DFT results

## N at the Σ9 (114)[1-10] symmetric tilt boundary in face-centred cubic Cu, 0.92 solute atoms per nm²
DFT (r2SCAN) results
remark: this method missed its lab check; a lower structure may exist
segregation energy at the most favorable segregation site, referenced to the lowest-energy bulk Cu site (negative means segregation is favorable): -0.54 eV